Computed values

vacuum-separated ZrO2 (101) slab containing 8 cation planes and constructed from the non-centrosymmetric orthorhombic structure (space group Pca2_1), polar axis c, in-plane lattice relaxed, with areas as cut, bare, faces named by its polarization as cut
functional: r2SCAN+rVV10
remark: this method missed its lab check; the film left that phase as it relaxed, and what it became depends on the search
relaxation of the metal-layer spacing d_7,8 compared with the bulk crystal (first layer on the positive side of the polarization): -28.3 %